| compound | space group | functional | vibrational free energy (50 K) [meV/atom] | vibrational free energy (100 K) [meV/atom] | vibrational free energy (200 K) [meV/atom] | vibrational free energy (298 K) [meV/atom] | vibrational free energy (600 K) [meV/atom] | vibrational free energy (1000 K) [meV/atom] |
|---|---|---|---|---|---|---|---|---|
| monoclinic Ag2Te | - | r²SCAN | 13 | 3 | -33 | -80 | -270 | -583 |
| Mn1 S6 Te2 | C2/m | r2SCAN+rVV10 | 35 | 31 | 14 | -14 | -142 | -371 |